Simulation summary

DFT (r2SCAN) run on zircon-type hafnium(IV) silicate, P diffusing interstitially, singly negative finished: barrier to migration in the [0 0 1] direction = 0.94 eV, migration barrier ΔEm in all three dimensions (upper limit) = 1.48 eV
r2SCAN+rVV10 run on C14H8N2O6U [P-1], (101) facet, outermost layer a half layer of O2H2, subsurface 2 H finished: outward displacement of the outermost O atoms relative to the slab centre = -0.60 Å, outward displacement of the outermost H atoms relative to the slab centre = 0.11 Å
r2SCAN with HSE06 band edges run on Zn2Ge2AsP3 [C2], Al on Zn's site finished: (+/0) defect level above the top of the valence band = 1.76 eV, (+/0) defect level below the bottom of the conduction band = 0.03 eV
hybrid DFT (HSE06) run on barylite-1O (BaBe2Si2O7), interstitial H finished: (+/-) defect level above the top of the valence band = 4.80 eV, (+/-) defect level below the bottom of the conduction band = 2.83 eV
DFT (r2SCAN) run on monocalcium dialuminate (CaAl4O7) [C2/c], neutral Ca vacancy defect, Ca-rich regime finished: unrelaxed E_form = 12.15 eV
r2SCAN with HSE06 band edges run on ordered AgTe0.5S1.5 [Cc], F atom occupying a S lattice site, Wyckoff position 4a at (0.26, 0.46, 0.68), chemical potentials most favourable to the defect finished: E_form at the VBM (q = +1) = -0.25 eV, E_form at the VBM (q = 0) = 1.16 eV, E_form at the VBM (q = -1) = 2.24 eV
r2SCAN with HSE06 band edges run on HgBeSe2 [Pna2_1], F atom occupying a Se lattice site, Wyckoff position 4a at (0.05, 0.6, 0.67), chemical potentials most favourable to the defect finished: E_form at the VBM (q = +1) = 0.48 eV, E_form at the VBM (q = -1) = 2.88 eV, E_form at the VBM (q = -2) = 5.46 eV, E_form at the VBM (q = -3) = 7.46 eV
hybrid DFT (HSE06) run on ordered Hf0.5Zr0.5O2 [Pc], Ga atom occupying a Hf lattice site complexed with an Y atom occupying a Zr lattice site, chemically ordered alloy (remark: the host may rearrange around Ga_Hf–Y_Zr(+1); the host may rearrange around Ga_Hf(+1)) finished: complex binding energy (positive = bound) for (Ga_Hf–Y_Zr)^{•} from Ga_Hf^{•} + Y_Zr^{×} = 1.22 eV
DFT (r2SCAN) run on La2Au [Pnma], (101) facet, outermost layer La, subsurface Au finished: isotropic surface stress f (tensile positive) = 1.2 N/m
hybrid DFT (HSE06) run on monoclinic hafnium(IV) oxide [P2_1/c], La atom occupying a Hf lattice site finished: (0/-) defect level above the top of the valence band = 0.74 eV, (0/-) defect level below the bottom of the conduction band = 4.95 eV
r2SCAN+U run on La3WO7 [P2_1/m], (010) facet, outermost layer La2O3, subsurface 2 O and, on the other side, outermost layer 2 O, subsurface LaW finished: avg. surface energy γs = 1.14 J/m2, directionally averaged mean tensile surface stress f = -0.1 N/m
hybrid DFT (HSE06) run on Cu2Ga2Te3S [C2], F on Te's site, site 2a at 0 0.73 0 finished: (+/-) defect level above the top of the valence band = 0.76 eV, (+/-) defect level below the bottom of the conduction band = 0.71 eV
DFT (r2SCAN) run on alpha-silver orthovanadate finished: computed VBM–CBM gap = 1.16 eV
hybrid DFT (HSE06) run on Ag2Ga2Te3Se [C2], (110) facet, outermost layer Se, subsurface Ga, from the bulk band edges finished: IP = 5.64 eV
r2SCAN with HSE06 band edges run on Lu3B5O12 [Pmna], Be atom occupying a B lattice site, lattice site 8i, frac. coords [0.2, 0.47, 0.85] (remark: further charges may be stable) finished: unpaired electron count at charge 0 = 1, unpaired electron count at charge -1 = 0.00
DFT (r2SCAN) run on bixbyite yttrium sesquioxide, Ru diffusing interstitially, singly positive, unpaired electrons: 1 (remark: If the spin changes on the way, to 3 unpaired electrons, the barrier in r2SCAN could be as low as 2.10 eV; If the spin changes on the way, to 3 unpaired electrons, the barrier in HSE06 could be as low as 2.14 eV) finished: migration barrier for 3D percolation = 2.27 eV
hybrid DFT (HSE06) run on Ag2Cd3P10 [R3m], P vacancy defect, 9b site (0.18, 0.82, 0.24) finished: (+/0) defect level above the top of the valence band = 1.08 eV, (+/0) defect level below the bottom of the conduction band = 0.45 eV, (0/-) defect level above the top of the valence band = 1.19 eV, (0/-) defect level below the bottom of the conduction band = 0.33 eV
DFT (r2SCAN) run on ScRe2O6 [P2_1/c], (11-1) facet, outermost layer O, subsurface 2 O finished: isotropic surface stress f (tensile positive) = 0.9 N/m
DFT (r2SCAN) run on corundum (aluminum(III) oxide), Zn atom occupying an Al lattice site complexed with an Al vacancy defect (remark: Zn_Al–v_Al(-4) may not be converged; Zn_Al–v_Al can rearrange into a lower defect; v_Al can rearrange into a lower defect) finished: complex binding energy (positive = bound) for (Zn_Al–Vac_Al)′′′′ from Zn_Al′ + Vac_Al′′′ = -1.07 eV
hybrid DFT (HSE06) run on α-quartz silicon(IV) oxide [P3_221], interstitial H complexed with interstitial H finished: complex binding energy (positive = bound) for (H_i–H_i)^{×} from H_i′ + H_i^{•} = 3.70 eV
DFT (r2SCAN) run on ordered Zr2.5Ti0.5Zn2 [P4/mmm], (001) facet, outermost layer Zn, subsurface Zr, Zn, Zr, Zn, Zr and Zn and, on the other side, outermost layer Zr, subsurface Ti finished: avg. surface energy γs = 1.68 J/m2, directionally averaged mean tensile surface stress f = 2.4 N/m
hybrid DFT (HSE06) run on MgZrNi2Bi2 [I-42d], (101) facet, outermost layer Ni, subsurface MgBi, from the bulk band edges finished: electron affinity χ = 3.57 eV
DFT (r2SCAN) run on Zr6ZnSn [Pm-3], (110) facet, outermost layer a half layer of Zr, subsurface ZnSn finished: E_vac − EF = 3.74 eV
hybrid DFT (HSE06) run on CuInTeS [I212121], (101) surface, ending in Cu over Te, from the bulk band edges finished: electron affinity χ = 4.45 eV
hybrid DFT (HSE06) run on cubic dysprosium sesquioxide, interstitial H (remark: 4f levels left out) finished: (+/-) defect level above the top of the valence band = 3.43 eV, (+/-) defect level below the bottom of the conduction band = 2.05 eV
DFT (r2SCAN) run on InP4N7 [Pmn2_1], (010) facet, outermost layer In (out of InP2), subsurface 2 N, 2 P (out of InP2) and 3 N finished: surface energy per unit area = 0.94 J/m2
r2SCAN with HSE06 band edges run on TlPt2Se3 [P-3m1], I atom occupying a Se lattice site (remark: further charges may be stable) finished: luminescence band width at 300 K for capture of a hole by the defect with charge 0 = 0.21 eV
hybrid DFT (HSE06) run on Zn2VO3(PO4) [Cm], (010) surface, ending in Zn over O, from the bulk band edges finished: IP = 8.26 eV
HSE06 on a learned potential's paths run on BaSr3Ti4O12 [I4mm], O vacancy migration, ion charge: -2, path: the easiest finished: migration energy barrier = 0.42 eV
r2SCAN with HSE06 band edges run on Ag6W3O8(TeO3)4 [C2/c], Te on the Ag site, Wyckoff site 8f, x = 0.11, y = 0.15, z = 0.7, chemical potentials fixed by the decomposition phases finished: E_form at the VBM (q = +5) = -1.83 eV, E_form at the VBM (q = +3) = -2.48 eV, E_form at the VBM (q = +2) = -0.60 eV, E_form at the VBM (q = +1) = 0.80 eV, E_form at the VBM (q = 0) = 2.97 eV, E_form at the VBM (q = -1) = 4.89 eV
r2SCAN+rVV10 run on vacancy-ordered double perovskite rubidium hexachlorozirconate, (111) facet, outermost layer RbCl3, subsurface Zr finished: computed Eg(surface) = 3.94 eV
r2SCAN+rVV10 with HSE06 band edges run on Ag2In2Te3S [C2], Te on the S site, under the most favorable growth conditions for the defect finished: E_form at the VBM (q = 0) = -0.10 eV